{"formula": "orthorhombic Zn6Sc5La", "sg": "Immm, orthorhombic", "xc": "r²SCAN", "site moments (La) [μB]": 0.12}
{"formula": "Cs3Cu2MnCl9", "sg": "P-3m1", "xc": "r²SCAN+U+rVV10", "site moments (Cu) [μB]": -0.51, "site moments (Mn) [μB]": 4.32}
{"formula": "Y2Al", "sg": "P63/mmc", "xc": "r²SCAN", "site moments (Al) [μB]": -0.04}
{"formula": "cubic CoTiLiH6", "sg": "F-43m, cubic", "xc": "r²SCAN", "site moments (Ti) [μB]": 0.99, "site moments (Co) [μB]": 0.62}
{"formula": "monoclinic PuCuTlSeS2", "sg": "P21/m, monoclinic", "xc": "r²SCAN+rVV10", "site moments (Cu) [μB]": -0.09, "site moments (Pu) [μB]": 4.22, "site moments (Se) [μB]": -0.08}
{"formula": "triclinic C11H9CuN2O6P", "sg": "P-1, triclinic", "xc": "r²SCAN+rVV10", "site moments (Cu) [μB]": 0.68}
{"formula": "trigonal VMnLiF6", "sg": "P321, trigonal", "xc": "r²SCAN+U", "site moments (Mn) [μB]": 4.25, "site moments (V) [μB]": -1.52}
{"formula": "RbCrTe2", "sg": "R3m", "xc": "r²SCAN+rVV10", "site moments (Cr) [μB]": 3.24}
{"formula": "orthorhombic GaGd2Ge", "sg": "Amm2, orthorhombic", "xc": "r²SCAN", "site moments (Ga) [μB]": -0.04, "site moments (Ge) [μB]": -0.07}
{"formula": "orthorhombic Fe2O2F5", "sg": "Imma, orthorhombic", "xc": "r²SCAN+U", "site moments (O) [μB]": 0.51}
{"formula": "AmCm3Zr4O14", "sg": "R-3m", "xc": "r²SCAN", "site moments (Am) [μB]": -5.40}
{"formula": "monoclinic PuSeS", "sg": "P21/c, monoclinic", "xc": "r²SCAN", "site moments (Pu) [μB]": 4.82, "site moments (Se) [μB]": -0.06, "site moments (S) [μB]": -0.09}